## amorphous InGaZnO4, O atom (bonded to 3 In and 1 Zn; 2.43 Å from the defect) at an O vacancy (charge 0; the missing O was bonded to 1 In and 3 Zn; nearest metals In at 1.5 Å, Zn at 2.0 Å, Zn at 2.1 Å, Zn at 2.2 Å and Ga at 3.9 Å)
HSE06 on r2SCAN geometries results
remark: such values missed their lab check; a learned potential made the glass
quadrupole coupling C_Q of ¹⁷O: -2.39 MHz

## a-InGaZnO (In:Ga:Zn = 2:2:1), O atom (bonded to 1 Ga and 2 Zn; 1.62 Å from the defect) at interstitial H (charge -1; as a hydroxyl; nearest metals Ga at 2.4 Å, Zn at 2.6 Å, Zn at 2.6 Å, In at 2.8 Å and Ga at 2.9 Å)
HSE06 on r2SCAN geometries results
remark: such values missed their lab check; a learned potential made the glass; it may ionize in a larger cell; metals trap two of the electrons, and in HSE06 such forms are almost never as stable as charge +1
quadrupole coupling C_Q of ¹⁷O: -3.82 MHz

## a-InGaZnO (In:Ga:Zn = 4:2:3), O atom (bonded to 1 Ga and 2 Zn; 3.83 Å from the defect) at interstitial H (charge +1; as a hydroxyl; nearest metals In at 2.6 Å, In at 2.7 Å, Zn at 2.9 Å, In at 3.2 Å and In at 3.3 Å)
LAK on r2SCAN geometries results
remark: such values missed their lab check; a learned potential made the glass; the sign means little, as η is near 1
quadrupole coupling C_Q of ¹⁷O: -2.88 MHz

## amorphous In-Ga-Zn oxide (In:Ga:Zn = 2:1:1), O atom (bonded to 2 In and 1 Ga; 3.14 Å from the defect) at an O vacancy holding one H (charge -1; as H on metal; the missing O was bonded to 2 Ga and 1 Zn; nearest metals Ga at 1.7 Å, Ga at 1.9 Å, Zn at 2.4 Å, Ga at 2.6 Å and Ga at 3.7 Å)
HSE06 on r2SCAN geometries results
remark: such values missed their lab check; a learned potential made the glass; the structure isn't a minimum in HSE06; metals trap two of the electrons, and in HSE06 such forms are almost never as stable as charge +1
quadrupole coupling C_Q of ¹⁷O: 4.89 MHz

## a-InGaZnO (In:Ga:Zn = 1:1:4), O atom (bonded to 1 Ga and 2 Zn; 3.93 Å from the defect) at an O vacancy (charge 0; the missing O was bonded to 4 Zn; nearest metals Zn at 1.7 Å, Zn at 1.9 Å, Zn at 1.9 Å, Zn at 3.0 Å and In at 3.4 Å)
LAK on r2SCAN geometries results
remark: such values missed their lab check; a learned potential made the glass
quadrupole coupling C_Q of ¹⁷O: -2.48 MHz

## a-InGaZnO (In:Ga:Zn = 4:1:1), O atom (bonded to 2 In and 1 Ga; to 3 In and 1 Ga without the defect; 2.72 Å from the defect) at an O vacancy holding one H (charge +1; as H on metal; the missing O was bonded to 1 In and 2 Ga; nearest metals Ga at 1.8 Å, In at 2.3 Å, Ga at 2.7 Å, In at 3.6 Å and In at 3.6 Å)
DFT-r2SCAN results
remark: such values missed their lab check; a learned potential made the glass; the sign means little, as η is near 1
quadrupole coupling C_Q of ¹⁷O: -3.37 MHz
field-gradient asymmetry η: 0.98

## Ga₂O₃ in the amorphous phase, O atom (bonded to 3 Ga; to 4 Ga without the defect; 1.69 Å from the defect) at an O vacancy (charge +2; the missing O was bonded to 3 Ga; nearest metals Ga at 1.7 Å, Ga at 2.0 Å, Ga at 2.0 Å, Ga at 3.0 Å and Ga at 3.5 Å)
LAK on r2SCAN geometries results
remark: such values missed their lab check; a learned potential made the glass; includes a lasting rearrangement of the glass
quadrupole coupling C_Q of ¹⁷O: 5.46 MHz

## amorphous In-Ga-Zn oxide (In:Ga:Zn = 2:1:3), O atom (bonded to 3 In and 1 Zn; 2.87 Å from the defect) at an O vacancy holding two H (charge +2; as one H on metal and a hydroxyl; the missing O was bonded to 1 In and 2 Zn; nearest metals Zn at 1.9 Å, In at 2.2 Å, Zn at 2.4 Å, In at 3.1 Å and Zn at 3.6 Å)
DFT-r2SCAN results
remark: such values missed their lab check; a learned potential made the glass
quadrupole coupling C_Q of ¹⁷O: 3.76 MHz
field-gradient asymmetry η: 0.64

## amorphous In-Ga-Zn oxide (In:Ga:Zn = 3:1:1), O atom (bonded to 3 In; to 4 In without the defect; 3.22 Å from the defect) at an O vacancy holding one H (charge +1; as H on metal; the missing O was bonded to 3 In and 1 Ga; nearest metals Ga at 2.0 Å, In at 2.3 Å, In at 2.4 Å, In at 2.5 Å and In at 2.9 Å)
DFT-r2SCAN results
remark: such values missed their lab check; a learned potential made the glass
quadrupole coupling C_Q of ¹⁷O: -3.83 MHz
field-gradient asymmetry η: 0.68

## amorphous indium gallium oxide with an atomic In:Ga ratio of 1:1, O atom (of a hydroxyl; neighbours In at 2.11 Å (which has 5 O), In at 2.12 Å (6 O); H at 0.989 Å; 0.99 Å from the defect) at interstitial H (charge -1; as a hydroxyl; nearest metals Ga at 2.6 Å, In at 2.6 Å, In at 2.6 Å, In at 2.7 Å and In at 3.2 Å)
DFT-r2SCAN results
remark: such values missed their lab check; a learned potential made the glass; it may ionize in a larger cell; metals trap two of the electrons, and in HSE06 such forms are almost never as stable as charge +1; the sign means little, as η is near 1
quadrupole coupling C_Q of ¹⁷O: 4.22 MHz
field-gradient asymmetry η: 0.99

## a-InGaZnO (In:Ga:Zn = 2:3:1), O atom (bonded to 1 In and 2 Ga; 2.40 Å from the defect) at an O vacancy (charge 0; the missing O was bonded to 1 In and 2 Ga; nearest metals Ga at 1.5 Å, Ga at 1.5 Å, In at 2.3 Å, Ga at 2.7 Å and Ga at 3.5 Å)
HSE06 on r2SCAN geometries results
remark: such values missed their lab check; a learned potential made the glass
quadrupole coupling C_Q of ¹⁷O: 5.93 MHz

## amorphous gallium zinc oxide with an atomic Ga:Zn ratio of 2:1, O atom (bonded to 2 Ga and 1 Zn at 1.82 to 2.06 Å), defect-free, melt-quenched sample 2
LAK on r2SCAN geometries results
remark: such values missed their lab check; a learned potential made the glass
quadrupole coupling C_Q of ¹⁷O: 5.06 MHz

## a-InGaZnO (In:Ga:Zn = 1:1:2), O atom (bonded to 2 In and 2 Zn; 3.28 Å from the defect) at an O vacancy (charge 0; the missing O was bonded to 1 Ga and 2 Zn; nearest metals Ga at 1.5 Å, Zn at 1.6 Å, Zn at 2.0 Å, Zn at 3.5 Å and Zn at 3.6 Å)
DFT-r2SCAN results
remark: such values missed their lab check; a learned potential made the glass; the sign means little, as η is near 1
quadrupole coupling C_Q of ¹⁷O: 2.13 MHz
field-gradient asymmetry η: 0.99

## a-InGaZnO (In:Ga:Zn = 1:2:1), O atom (bonded to 1 In, 1 Ga and 1 Zn at 1.92 to 2.05 Å), defect-free, melt-quenched sample 3
r2SCAN with semicore states results
remark: such values missed their lab check; a learned potential made the glass
quadrupole coupling C_Q of ¹⁷O: 4.05 MHz

## amorphous gallium zinc oxide with an atomic Ga:Zn ratio of 1:2, O atom (bonded to 2 Ga and 2 Zn; 3.47 Å from the defect) at an O vacancy (charge 0; the missing O was bonded to 1 Ga and 3 Zn; nearest metals Zn at 1.5 Å, Ga at 1.7 Å, Zn at 2.0 Å, Zn at 3.1 Å and Zn at 3.2 Å)
DFT-r2SCAN results
remark: such values missed their lab check; a learned potential made the glass
quadrupole coupling C_Q of ¹⁷O: 4.37 MHz
field-gradient asymmetry η: 0.17

## a-InGaZnO (In:Ga:Zn = 10:1:1), O atom (bonded to 3 In and 1 Ga; 3.28 Å from the defect) at an O vacancy (charge 0; the missing O was bonded to 3 In; nearest metals In at 1.8 Å, In at 1.8 Å, In at 3.0 Å, In at 3.2 Å and In at 3.5 Å)
DFT-r2SCAN results
remark: such values missed their lab check; a learned potential made the glass
quadrupole coupling C_Q of ¹⁷O: -0.70 MHz
field-gradient asymmetry η: 0.40

## amorphous indium zinc oxide with an atomic In:Zn ratio of 1:1, O atom (bonded to 4 In; 3.83 Å from the defect) at interstitial H (charge -1; as H on metal; nearest metals In at 1.8 Å, Zn at 2.3 Å, Zn at 2.7 Å, Zn at 2.9 Å and Zn at 3.0 Å)
HSE06 on r2SCAN geometries results
remark: such values missed their lab check; a learned potential made the glass; usually not the lowest form at this charge; includes a lasting rearrangement of the glass
quadrupole coupling C_Q of ¹⁷O: 0.99 MHz

## a-InGaZnO (In:Ga:Zn = 3:2:1), O atom (bonded to 3 In and 1 Ga; 3.29 Å from the defect) at an O vacancy (charge 0; the missing O was bonded to 2 In and 1 Ga; nearest metals In at 1.8 Å, In at 2.3 Å, Ga at 2.6 Å, Ga at 3.0 Å and Ga at 3.3 Å)
HSE06 on r2SCAN geometries results
remark: such values missed their lab check; a learned potential made the glass; it may ionize in a larger cell
quadrupole coupling C_Q of ¹⁷O: 2.06 MHz

## a-InGaZnO (In:Ga:Zn = 5:1:6), O atom (bonded to 1 In and 3 Zn at 1.97 to 2.12 Å), defect-free, melt-quenched sample 1
HSE06 on r2SCAN geometries results
remark: such values missed their lab check; a learned potential made the glass
quadrupole coupling C_Q of ¹⁷O: 3.31 MHz